First-principles data

LiBaGe$_{2}$ in Pnma by r²SCAN -> phonon cutoff energy 40 meV
Ti$_{5}$Ge$_{3}$ in P6$_{3}$/mcm by r²SCAN -> phonon cutoff energy 47 meV
zinc-blende AlP, conduction electrons by PBEsol on HSE06 bands (remark: The power factor isn't converged with the carriers' mesh of wavevectors) -> phonon cutoff energy 61 meV
Ta$_{4}$C$_{3}$ in R3m by r²SCAN -> phonon cutoff energy 88 meV
OsB$_{2}$ in P6$_{3}$/mmc by PBEsol + SOC -> phonon cutoff energy 94 meV
YNiB4 in I4/mmm by r²SCAN -> phonon cutoff energy 140 meV
BaZnGe in P6$_{3}$/mmc by r²SCAN -> phonon cutoff energy 25 meV
Hf$_{2}$In$_{5}$ in P4/mbm by r²SCAN -> phonon cutoff energy 22 meV
CaAg$_{2}$ in Imma by r²SCAN -> phonon cutoff energy 24 meV
Ni$_{3}$In$_{2}$Sn in P6/mmm by PBEsol + SOC -> phonon cutoff energy 34 meV
TiP-type HfAs in P63/mmc by r²SCAN -> phonon cutoff energy 32 meV
LaY$_{2}$Cu$_{2}$Al$_{7}$ in R$\bar{3}$m by r²SCAN -> phonon cutoff energy 50 meV
SrPt$_{4}$Ge$_{12}$ in Im$\bar{3}$ by PBEsol + SOC -> phonon cutoff energy 28 meV
Hf5Ge3 in P63/mcm by r²SCAN -> phonon cutoff energy 32 meV
Ir$_{3}$Cu in R$\bar{3}$m by r²SCAN -> phonon cutoff energy 31 meV
CoPtO2 in R-3m by PBEsol + SOC -> phonon cutoff energy 89 meV
FeCu2Al7 in P4/mnc by GGA-PBEsol -> phonon cutoff energy 53 meV
Al7BN8 in Cm, holes by PBEsol on HSE06 bands -> phonon cutoff energy 119 meV
LaPdSn in P-62m by PBEsol + SOC -> phonon cutoff energy 22 meV
TiV$_{3}$Ga$_{2}$C$_{2}$ in P3m1 by r²SCAN -> phonon cutoff energy 89 meV
HoRuSi in Pnma by r²SCAN -> phonon cutoff energy 45 meV
LaAg$_{2}$ in Imma by r²SCAN -> phonon cutoff energy 19 meV
chalcopyrite MgGeAs$_{2}$, hole-type charge carriers by PBEsol on HSE06 bands + SOC -> phonon cutoff energy 39 meV
Pd$_{5}$AgP in P4/mmm by r²SCAN -> phonon cutoff energy 40 meV